Calculations on a substitutional carbon impurity at the oxygen site paired with a substitutional fluorine impurity at the oxygen site in sapphire (aluminum oxide) (lowest-energy configuration for each charge state) with HSE06 (remark: the supercell may bias an open shell's anisotropy; not checked against measurements) yield a slope of the formation energy with tensile biaxial strain in the (001) plane (charge 0) of -178 meV/%, a slope of the formation energy with tensile strain under uniaxial stress along [100] (charge 0, minimum over orientations) of -73 meV/% and a slope of the formation energy with tensile strain under uniaxial stress along [100] (charge 0, maximum over orientations) of -49 meV/%.

With DD-r2SCAN, we obtain for a substitutional carbon impurity at the oxygen site paired with a substitutional niobium impurity at the hafnium site in monoclinic hafnia (P21/c) (lowest-energy configuration for each charge state) (remark: the supercell may bias an open shell's anisotropy; not checked against measurements) a slope of the formation energy with tensile biaxial strain in the (001) plane (charge +2, Fermi level at the valence band top) of 15 meV/% and a slope of the formation energy with tensile strain under uniaxial stress along [100] (charge +2, Fermi level at the valence band top) of 51 meV/%.

With r²SCAN, we obtain for a substitutional vanadium impurity at the zirconium site in monoclinic zirconium dioxide (lowest-energy configuration for each charge state) (remark: the supercell may bias an open shell's anisotropy; not checked against measurements) a slope of the formation energy with tensile biaxial strain in the (001) plane (charge -1, Fermi level at the valence band top) of 35 meV/% and a slope of the formation energy with tensile strain under uniaxial stress along [100] (charge -1, Fermi level at the valence band top) of -27 meV/%.

Calculations on a substitutional iron impurity at the gallium site paired with a substitutional hafnium impurity at the gallium site in monoclinic gallium(III) oxide (lowest-energy configuration for each charge state) with HSE06 (remark: the supercell may bias an open shell's anisotropy; not checked against measurements) yield a slope of the formation energy with tensile biaxial strain in the (001) plane (charge 0) of -182 meV/% and a slope of the formation energy with tensile strain under uniaxial stress along [100] (charge 0) of -42 meV/%.